DFT results

chalcopyrite zinc silicon nitride, (102) surface plane | r2SCAN meta-GGA | surface energy 2.40 J/m²
Mg-Au-Ga compound MgAuGa in P-62m, (30-32) surface plane | r2SCAN meta-GGA | surface energy 0.88 J/m²
Hf2Zr2TiC3N2 in Cm | r2SCAN meta-GGA | volume 12.0 Å³ per atom
scandium titanium germanide (Sc4TiGe3) in P-31m | r2SCAN meta-GGA | shear modulus 74 GPa | Young's modulus 176 GPa